{"compound": "Ta2VC3", "space_group": "Immm", "system": "(010) slab, 4.4 Å thick film", "method": "GGA-PBEsol", "DOS within ~0.2 eV of EF [states/eV per atom]": 0.421}